{"formula": "tetragonal Ba2AsH", "sg": "P4/nmm", "xc": "r²SCAN+rVV10", "magnetization M [μB per atom]": 0.00}
{"formula": "cubic Ni3IrH", "sg": "Pm-3m", "xc": "DFT (r2SCAN)", "magnetization M [μB per atom]": 0.36}
{"formula": "Li3AuS2", "sg": "Ibam", "xc": "HSE06+D3", "magnetization M [μB per atom]": 0.00}
{"formula": "trigonal KNi2Te3", "sg": "P-3m1", "xc": "DFT-PBE", "magnetization M [μB per atom]": 0.00}
{"formula": "triclinic CsInSn2Te6", "sg": "P1", "xc": "DFT-PBEsol", "magnetization M [μB per atom]": 0.00}
{"formula": "orthorhombic ZrTi2B2O", "sg": "Cmmm", "xc": "DFT-PBE", "magnetization M [μB per atom]": 0.00}
{"formula": "tetragonal Hf2Co", "sg": "I4/mcm", "xc": "DFT-PBE", "magnetization M [μB per atom]": 0.00}
{"formula": "tetragonal CaCu2As2", "sg": "I4/mmm", "xc": "r²SCAN+rVV10", "magnetization M [μB per atom]": 0.00}
{"formula": "tetragonal Np2IrGa8", "sg": "P4/mmm", "xc": "DFT (r2SCAN)", "magnetization M [μB per atom]": 0.00}
{"formula": "tetragonal KCu3O4", "sg": "P4/mmm", "xc": "hybrid DFT (HSE06)", "magnetization M [μB per atom]": 0.00}
{"formula": "monoclinic RbAlSi3O8", "sg": "Cc", "xc": "DFT (r2SCAN)", "magnetization M [μB per atom]": 0.00}
{"formula": "triclinic samarium borate", "xc": "DFT (r2SCAN)", "remark": "4f moments left out", "magnetization M [μB per atom]": 0.00}